First-principles data

r2SCAN run on PbPtTe (P2₁3) finished: density = 11.85 g/cm³, energy above competing phases = -15 meV/atom, cohesive energy = 4.01 eV/atom, states at Fermi level = 0.19 per eV per atom
r2SCAN run on UNi₄Pt (F4̄3m) finished: density = 14.02 g/cm³, energy above competing phases = -51 meV/atom, cohesive energy = 5.36 eV/atom, states at Fermi level = 0.65 per eV per atom
r²SCAN+D4 run on Ge₂Sb₂Se₅ (P3̄m1) finished: density = 5.78 g/cm³, energy above competing phases = 45 meV/atom
r2SCAN run on LiCuAl₂S₄ (I4̄) finished: density = 2.77 g/cm³, energy above competing phases = 6 meV/atom, cohesive energy = 4.27 eV/atom
r2SCAN run on ordered Cd₀.₅Zn₁.₅AuGaS₄ (P1) finished: density = 5.37 g/cm³, energy above competing phases = 67 meV/atom, cohesive energy = 3.29 eV/atom
r2SCAN run on CuGa5Se8 (P-42m) finished: density = 5.18 g/cm³, energy above competing phases = 2 meV/atom, cohesive energy = 3.40 eV/atom
r²SCAN+rVV10 run on Tm₂MgTiO₆ (P2₁/c) finished: density = 7.75 g/cm³, energy above competing phases = -16 meV/atom
r2SCAN run on D019 WIr₃ finished: density = 21.88 g/cm³, energy above competing phases = -65 meV/atom, cohesive energy = 7.69 eV/atom, states at Fermi level = 0.50 per eV per atom
r2SCAN run on FePt5 (Cmmm) finished: density = 19.16 g/cm³, energy above competing phases = -3 meV/atom, cohesive energy = 5.73 eV/atom, states at Fermi level = 0.71 per eV per atom
r2SCAN run on Hf₅Sn₂ (Cmcm) finished: density = 11.96 g/cm³, energy above competing phases = 39 meV/atom, cohesive energy = 5.77 eV/atom, states at Fermi level = 0.55 per eV per atom
r2SCAN run on Mn₃Si (I4̄) finished: density = 5.83 g/cm³, energy above competing phases = 86 meV/atom, cohesive energy = 3.79 eV/atom, states at Fermi level = 0.43 per eV per atom [experiment: Mn3Si (low temperature form, Fm-3m): density = 6.71 g/cm³ (pycnometry)]
r2SCAN run on Cu3Sn (P63/mmc) finished: density = 9.15 g/cm³, energy above competing phases = 26 meV/atom, cohesive energy = 3.71 eV/atom, states at Fermi level = 0.24 per eV per atom [experiment: Cu3Sn (phase not stated): density = 8.9 g/cm³ (298 K)]
r²SCAN+rVV10 run on Ba₂VBr₆ (P2₁/c) finished: density = 4.73 g/cm³, energy above competing phases = 7 meV/atom, cohesive energy = 4.16 eV/atom
r2SCAN run on ZnAl₂Se₄ (Fd3̄m) finished: density = 4.87 g/cm³, energy above competing phases = 42 meV/atom, cohesive energy = 3.63 eV/atom [experiment: density = 4.84 g/cm³ (spinel, high-pressure phase, made at 4.5 GPa and 400 C, X-ray density)]
r²SCAN+rVV10 run on Cs₂PaF₆ (Cmcm) finished: density = 5.79 g/cm³, energy above competing phases = -19 meV/atom, cohesive energy = 5.27 eV/atom
r2SCAN run on Cu₃Si (P6₃/mmc) finished: density = 7.82 g/cm³, energy above competing phases = 23 meV/atom, cohesive energy = 4.14 eV/atom, states at Fermi level = 0.25 per eV per atom